First-principles data

Q: What does HSE06 on r2SCAN geometries give for an extra Ir atom in amorphous MgAl2O4 (Fermi level at mid-gap) (remark: not checked against measurements; a learned potential made the glass)?
A: The q of the most stable charge state is 1 e.

Task: estimate the r2SCAN+rVV10 on r2SCAN geometries result for the recoil ejection of HfF from the surface of initially bare amorphous HfO2, then modified (O replaced by 2 F: 2.5 per nm²) (kick along the outward normal to the group HfF as a whole, which has 2 Hf-O and 2 Hf-F bonds to the surface and whose Hf lies 1.83 Å below the highest atom, 1.19 nm² cell at 0 K) (remark: not checked against measurements; a learned potential made the glass).
Answer: frozen-geometry removal energy E_rem of neutral HfF 19.78 eV